{"compound": "Mg(NH2)⁺ formation from gas-phase MgCl(NH2) (e⁻ + MgCl(NH2) → Mg(NH2)⁺ + Cl + 2e⁻)", "method": "r2SCAN-D4//ωB97X-D3(BJ)", "remark": "not checked against measurements", "thermodynamic threshold (T = 0 K) [eV]": 11.97}
{"compound": "dissociative electron capture by BiH yielding Bi⁻ + H in the gas phase", "method": "CCSD(T)//ωB97X-D3(BJ)", "remark": "not checked against measurements", "thermodynamic threshold (T = 0 K) [eV]": 1.08}